Simulation summary

Compound & Space group & Method & Computed minimum vertical gap between the valence and conduction bands [eV] \\
\hline
(NO)2(B2F7)(BF4) & C2 & HSE06 & 4.56 \\